First-principles data

rhombohedral ordered FeSi0.75Ge0.25 (No. 146), neutral Fe-on-Si antisite, 32-atom supercell, elemental reference states
functional: DFT (PBEsol)
remark: doubtful
energy of formation: 1.89 eV

AuCu2Sn3 (C2/m), (110) surface, 8.2 Å film
functional: DFT (PBEsol)
average nearest-neighbor distance: 2.600 angstrom
film thickness (nucleus to nucleus): 7.343 angstrom
shortest interatomic distance d_min: 2.479 angstrom

TiTaGe2Si2 (C2), (100) surface, 6.4 Å film
functional: DFT (PBEsol)
density of states within about 0.2 eV of the Fermi energy: 0.567 states/eV per atom

BaSrSb4O12 (P2/m), neutral Sb vacancy (site 2 of 2), 36-atom cell
functional: DFT (PBE)
average outward displacement of the defect's nearest neighbors: 0.147 angstrom
displacement d_max of the most displaced host atom: 0.554 angstrom